With r²SCAN+rVV10, we obtain for TaWTe4 (Pmn21, no. 31) an interband imaginary permittivity ε″ at 3 eV of 10 and an interband imaginary permittivity ε″ at 5 eV of 13.
With DFT-r2SCAN, we obtain for InAlN2 (Pna21, no. 33) a hole effective mass along [001] of 1.6 m_0, an effective mass of holes in the a direction of 2.4 m_0 and a b-axis hole mass mh,b of 2.6 m_0.